Calculated properties

Ag3Ni2O6 (P63/mcm)
functional: DFT (r2SCAN)
enthalpy of formation: -0.49 eV per atom

ordered GaTe₀.₃₇₅S₀.₆₂₅ (R3m), (101̄4) surface
functional: r2SCAN+rVV10
remark: may be polar
surface energy: 0.52 J/m2

CaHg₂O₂ (C2/c)
functional: DFT (r2SCAN)
enthalpy of formation: -1.51 eV per atom

SrSn2As2 (R-3m)
functional: DFT (r2SCAN)
mass density: 5.62 g cm⁻³
decomposition energy ΔEd (compound minus competing phases): -20 meV/atom
E_coh: 3.44 eV per atom
Fermi-level density of states: 0.01 per eV per atom

LiBeAlSi₃As₆ (P2₁)
functional: DFT (r2SCAN)
bulk modulus B0: 71 GPa

Hg4CdTe5 (Ima2)
functional: r2SCAN+rVV10
bulk modulus B0: 17 GPa

AlAsO₄ (P2/c)
functional: G₀W₀@r2SCAN (with r2SCAN's spin-orbit coupling added)
calculated smallest direct gap from G0W0 with spin-orbit coupling: 5.78 eV
calculated Eg,dir − Eg (G0W0+SOC): 0.00 eV

Gd3CuO6 (P-1)
functional: DFT (r2SCAN)
modulus of rigidity: 59 GPa
E: 155 GPa

Ni2Pt3Si3 (Pbam)
functional: DFT (r2SCAN)
mass density: 12.01 g cm⁻³
decomposition energy ΔEd (compound minus competing phases): 225 meV/atom
E_coh: 5.48 eV per atom
Fermi-level density of states: 0.39 per eV per atom

Sr₈Co₁₅MoO₃₂ (Pm)
functional: r2SCAN+U
bulk modulus B0: 87 GPa

benitoite (BaTiSi₃O₉), hydrogen interstitial defect (Hᵢ)
functional: derived from HSE06, and from the study of a defect (r2SCAN, against HSE06's band edges, with one trapped carrier's self-interaction removed), and from the study of a defect (r2SCAN, against HSE06's band edges)
defect formation energy of hydrogen in the +1 charge state at the hydrogen donor transition level: 1.57 eV

La₄Pt₆O₁₉ (I23), neutral oxygen monovacancy (VO)
functional: DFT (r2SCAN)
vacancy-induced Δμ_tot: -3.75 μB

CaMg₃In₂ (C2/m)
functional: r2SCAN+rVV10
bulk modulus B0: 40 GPa

BaYGaTaN₃ (Cmcm)
functional: DFT (r2SCAN)
mass density: 7.03 g cm⁻³
decomposition energy ΔEd (compound minus competing phases): 41 meV/atom
E_coh: 5.81 eV per atom
Fermi-level density of states: 0.09 per eV per atom

Cs₂Cu₂SnS₄ (Fddd)
functional: r2SCAN+rVV10
calculated Eg: 2.17 eV

Cu₂HgGeSeS₃ (Cm)
functional: DFT (r2SCAN)
volume: 20.7 Å³/atom

BaTa₁₀S₄ (P4/mmm)
functional: DFT (r2SCAN)
surface energy γ of the lowest-energy face in its most stable termination: 0.36 J/m2
Φ (lowest-energy face, lowest-energy termination): 3.97 eV

PtAu₂ (P3̄m1), face: (0 1 1)
functional: DFT (r2SCAN)
γ_(011) for the most stable termination: 0.88 J/m2
Φ_(011) (most stable termination): 5.26 eV

WNiP₆ (C2/m), (101̄) surface
functional: DFT (r2SCAN)
remark: perhaps lowered by a distortion
surface energy: 0.56 J/m2

LaSmO₂I₂ (P4mm)
functional: r2SCANh
enthalpy of formation: -3.08 eV per atom

MgSnI₄ (P2₁/m)
functional: DD-r2SCANH with spin-orbit coupling
calculated Eg: 3.43 eV

Ta₃MoNi₂ (Fmm2), (010) surface, ISPIN = 1
functional: DFT (r2SCAN)
surface energy: 2.90 J/m2

HfTa₃Ni₂ (Fmm2)
functional: DFT (r2SCAN)
net magnetization: 0.00 μB per atom

Na₅Mg₁₀In₄GaTe₂₀ (Pmn2₁)
functional: r2SCAN+rVV10
enthalpy of formation: -0.85 eV per atom

Li₃Ag₂Sc₃In₂O₁₀ (P3̄m1)
functional: evGW0
calculated Eg: 3.93 eV

ScZrBi₂ (Pmma)
functional: r2SCAN+rVV10
bulk modulus B0: 76 GPa

RbAlTiO₄ (P6₃)
functional: r2SCAN+rVV10
modulus of rigidity: 26 GPa
E: 67 GPa

Th₂CoSi₃ (P6/mmm)
functional: DFT (r2SCAN)
modulus of rigidity: 87 GPa
E: 212 GPa

Na₂BaO₂ (P3̄m1)
functional: DFT (r2SCAN)
bulk modulus B0: 63 GPa

Mg₄SnAs₄ (Pnma)
functional: r2SCAN+rVV10
volume: 24.2 Å³/atom

Co₄Pt₃ (Cmmm)
functional: DFT (r2SCAN)
modulus of rigidity: 94 GPa
E: 248 GPa

GaRhO₃ (P6₃/mmc)
functional: DFT (r2SCAN)
volume: 10.4 Å³/atom